DFT results

We ran rev-vdW-DF2 on a 4-atom Rh cluster on monolayer WS2 (unreacted with the surface) (remark: the same calculation in r2SCAN+rVV10 missed its lab check) and found that its energy of the heaped or upright form less the flat-lying form is -0.50 eV.

We ran r2SCAN+rVV10 on a 6-atom Ni cluster on bare ZrN(100) (unreacted with the surface) (remark: this method missed its lab check; a much lower form may have been missed; the flat form isn't level) and found that its energy of the heaped or upright form less the flat-lying form is 0.83 eV.

We ran RPBE on a 4-atom Ti cluster on Ir(111) (unreacted with the surface) (remark: the same calculation in r2SCAN+rVV10 missed its lab check) and found that its energy of the heaped or upright form less the flat-lying form is 2.79 eV.

When a 5-atom Ta cluster on bare cubic TaN(100), distorted (unreacted with the surface) is calculated with r2SCAN+rVV10 (remark: this method missed its lab check; rests on an intact structure that is metastable against reacting with the surface; the slab's magnetism may be an artefact; a soft, vacancy-free slab, unlike the real crystal), the energy of the heaped or upright form less the flat-lying form is 0.20 eV.

We ran RPBE on a 6-atom Cu cluster on Ru(0001), with a full layer of H in fcc hollows (unreacted with the surface) (remark: the same calculation in r2SCAN+rVV10 missed its lab check) and found that its energy of the heaped or upright form less the flat-lying form is -0.18 eV.

We ran HSE06+D3(BJ)//r2SCAN+rVV10 on a supported Cu_4 cluster on bare GaN(10-10) (unreacted with the surface) (remark: the same calculation in r2SCAN+rVV10 missed its lab check; the flat form isn't level) and found that its energy of the heaped or upright form less the flat-lying form is 0.56 eV.

We ran DFT-PBEsol on In_3 cluster on 1L-WSe2 (unreacted with the surface) (remark: the same calculation in r2SCAN+rVV10 missed its lab check) and found that its energy of the heaped or upright form less the flat-lying form is 0.31 eV.

We ran r2SCAN+rVV10 on Al6/MoS2 monolayer, freestanding, with 1 in 16 top S atoms vacant (unreacted with the surface) (remark: this method missed its lab check; the flat form isn't level) and found that its energy of the heaped or upright form less the flat-lying form is -0.34 eV.

When a 2-atom Pd nanocluster on the hydroxylated α-Al2O3(0001) surface carrying 15.3 bridging OH per nm² (unreacted with the surface) is calculated with r2SCAN+rVV10 (remark: this method missed its lab check), the energy of the heaped or upright form less the flat-lying form is 0.19 eV.

When a 3-atom Au cluster on bare Si(100), with buckled dimers (p(2×2)) (unreacted with the surface) is calculated with r2SCAN+rVV10 (remark: this method missed its lab check; may include a change of the surface itself; rests on an intact structure that is metastable against reacting with the surface), the energy of the heaped or upright form less the flat-lying form is 1.42 eV.

When 6-atom Cu cluster on α-SiO2(101) (cristobalite) with a surface Cl density of 4.9 nm⁻² (unreacted with the surface) is calculated with HSE06+D3(BJ)//r2SCAN+rVV10 (remark: the same calculation in r2SCAN+rVV10 missed its lab check; the flat form isn't level), the energy of the heaped or upright form less the flat-lying form is -0.39 eV.

We ran r2SCAN+rVV10 on silver cluster containing 5 atoms, supported on copper(100) (unreacted with the surface) (remark: this method missed its lab check; a larger cell may hold a lower, longer shape) and found that its energy of the heaped or upright form less the flat-lying form is 0.71 eV.

We ran r2SCAN+rVV10 on an adsorbed copper cluster of 5 atoms on clean α-MoO3(010) (unreacted with the surface) (remark: this method missed its lab check; may include a change of the surface itself; an atom lies within the surface; the program warned about an electronic state) and found that its energy of the heaped or upright form less the flat-lying form is -0.06 eV.

We ran r2SCAN+rVV10 on a 6-atom Cu cluster on Mo(110), with half a layer of O in threefold hollows (2×1) (unreacted with the surface) (remark: this method missed its lab check; a larger cell may hold a lower, longer shape) and found that its energy of the heaped or upright form less the flat-lying form is 0.26 eV.

When a cluster of 6 Al atoms on a 1L h-BN sheet (unreacted with the surface) is calculated with rev-vdW-DF2 (remark: the same calculation in r2SCAN+rVV10 missed its lab check), the energy of the heaped or upright form less the flat-lying form is -0.57 eV.

We ran RPBE on a supported Mo_3 cluster on bare RuAl(110) (unreacted with the surface) (remark: the same calculation in r2SCAN+rVV10 missed its lab check) and found that its energy of the heaped or upright form less the flat-lying form is 2.09 eV.

We ran DFT-PBEsol on gold cluster containing 2 atoms, supported on platinum(111) (unreacted with the surface) (remark: the same calculation in r2SCAN+rVV10 missed its lab check) and found that its energy of the heaped or upright form less the flat-lying form is 1.44 eV.

When a 6-atom Mo cluster on bare TiC(100) (unreacted with the surface) is calculated with r2SCAN+rVV10 (remark: this method missed its lab check), the energy of the heaped or upright form less the flat-lying form is 1.52 eV.

We ran r2SCAN+rVV10 on a 2-atom W cluster on β-Si3N4(10-10) with 4.5 NH2 and 4.5 NH per nm² (unreacted with the surface) (remark: this method missed its lab check; may include a change of the surface itself) and found that its energy of the heaped or upright form less the flat-lying form is -0.24 eV.

We ran DFT-PBEsol on a 3-atom Cu cluster on bare TaC(100) (unreacted with the surface) (remark: the same calculation in r2SCAN+rVV10 missed its lab check) and found that its energy of the heaped or upright form less the flat-lying form is 0.63 eV.

We ran rev-vdW-DF2 on a 5-atom Ru cluster on bare monoclinic ZrO2(-111) (unreacted with the surface) (remark: the same calculation in r2SCAN+rVV10 missed its lab check) and found that its energy of the heaped or upright form less the flat-lying form is -1.21 eV.

When W_5 cluster on the clean Ti-terminated TiN(111) surface (unreacted with the surface) is calculated with r2SCAN+rVV10 (remark: this method missed its lab check; the program warned about an electronic state; the slab's magnetism may be an artefact), the energy of the heaped or upright form less the flat-lying form is 1.10 eV.

We ran DFT-PBEsol on molybdenum cluster containing 5 atoms, supported on tantalum(110) (unreacted with the surface) (remark: the same calculation in r2SCAN+rVV10 missed its lab check) and found that its energy of the heaped or upright form less the flat-lying form is 1.19 eV.

We ran DFT-PBEsol on Rh ad-cluster of 2 atoms on Rh(111) (unreacted with the surface) (remark: the same calculation in r2SCAN+rVV10 missed its lab check) and found that its energy of the heaped or upright form less the flat-lying form is 2.69 eV.

When ruthenium cluster containing 5 atoms, supported on tungsten(110) (unreacted with the surface) is calculated with RPBE (remark: the same calculation in r2SCAN+rVV10 missed its lab check), the energy of the heaped or upright form less the flat-lying form is 2.71 eV.

When Ni_4/1T-HfS2 (monolayer) (unreacted with the surface) is calculated with HSE06+D3(BJ)//r2SCAN+rVV10 (remark: the same calculation in r2SCAN+rVV10 missed its lab check), the energy of the heaped or upright form less the flat-lying form is 1.39 eV.

When W_4 cluster on 1L-MoTe2 (unreacted with the surface) is calculated with HSE06+D3(BJ)//r2SCAN+rVV10 (remark: the same calculation in r2SCAN+rVV10 missed its lab check; rests on an intact structure that is metastable against reacting with the surface), the energy of the heaped or upright form less the flat-lying form is -0.82 eV.

We ran r2SCAN+rVV10 on a supported Sn_3 cluster on bare AlN(10-10) (unreacted with the surface) (remark: this method missed its lab check) and found that its energy of the heaped or upright form less the flat-lying form is 1.25 eV.

When 5-atom Cu cluster on the clean buckled-dimer Ge(100)-p(2×2) surface (unreacted with the surface) is calculated with rev-vdW-DF2 (remark: the same calculation in r2SCAN+rVV10 missed its lab check; may include a change of the surface itself; an atom lies within the surface), the energy of the heaped or upright form less the flat-lying form is -0.32 eV.

We ran RPBE on Al_4 cluster on the clean W-terminated WC(0001) surface (unreacted with the surface) (remark: the same calculation in r2SCAN+rVV10 missed its lab check; a larger cell may hold a lower, longer shape) and found that its energy of the heaped or upright form less the flat-lying form is 1.33 eV.

We ran rev-vdW-DF2 on Co_2/1T-PtSe2 (monolayer) (unreacted with the surface) (remark: the same calculation in r2SCAN+rVV10 missed its lab check; rests on an intact structure that is metastable against reacting with the surface) and found that its energy of the heaped or upright form less the flat-lying form is 0.45 eV.

We ran rev-vdW-DF2 on Rh_3/ZnO(10-10) (wurtzite, bare surface) (unreacted with the surface) (remark: the same calculation in r2SCAN+rVV10 missed its lab check) and found that its energy of the heaped or upright form less the flat-lying form is 0.88 eV.